HSE predicts that an O atom taking the place of an N dangling-bond atom backed by two Si and one Ga, near the interface of Si3N4 deposited on polar-face Al0.25Ga0.75N (interface 1, a-Si3N4 on the metal face of Al0.25Ga0.75N(0001), 1.4 Å into the Si3N4) (remark: one site in one model; this method missed its lab check) has a Fermi-contact term A_iso for Ga-69, atom of highest spin density, q = -1 of 2785.8 MHz.
HSE gives an N vacancy with added F near the interface of Al2O3 on Al0.25Ga0.75N(0001) (4.0 Å into the Al0.25Ga0.75N from interface 1, the Ga face, (0001), of Al0.25Ga0.75N against Al2O3) (remark: one site in one model; this method missed its lab check) a Fermi-contact term A_iso for Ga-69, atom of highest spin density, q = +1 of 868.6 MHz.
HSE predicts that a near-interface Ga vacancy, SiO2 on the polar faces of GaN (d = 0.6 Å from interface 1 into GaN, (0001) Ga-face of GaN abutting SiO2, NN: 3 N + 1 O) (remark: one site in one model; the carrier is trapped on other atoms nearby; this method missed its lab check) has a Fermi-contact term A_iso for Ga-69, atom of highest spin density, q = +2 of 826.8 MHz.
HSE predicts that an O vacancy with 2 N in place of 2 O beside it near the interface of Al2O3 on GaN(0001) (amorphous Al2O3 on GaN(0001) (Ga face), interface no. 1, 0.8 Å from the interface into the Al2O3) (remark: one site in one model; its depth differs with its charge; this method missed its lab check) has a Fermi-contact term A_iso for Ga-69, atom of highest spin density, q = -1 of 2255.9 MHz.